First-principles data

We ran r²SCAN+rVV10 on Y2Ti3O9 (space group Pna2_1, no. 33) and found that its volume is 12 Å3/atom. We ran DFT-HSE06 on MgCd2Se3 (space group Cmc2_1, no. 36) and found that its volume is 28 Å3/atom. When Ba2MgO3 (space group C2/c, no. 15) is calculated with DFT-HSE06, the volume is 18 Å3/atom. When MgHgZn2S4 (space group I-42m, no. 121) is calculated with DFT-r2SCAN, the volume is 22 Å3/atom. When CdAlSbTe (space group Pmn2_1, no. 31) is calculated with DFT-HSE06, the volume is 32 Å3/atom. We ran DFT-HSE06 on Li2Ti12O25 (space group P1) and found that its volume is 12 Å3/atom. When Sr3Al2As4 (space group C2/c) is calculated with DFT-r2SCAN, the volume is 27 Å3/atom. When CdGaSbTe (space group Pmn2_1, no. 31) is calculated with r²SCAN+rVV10, the volume is 31 Å3/atom.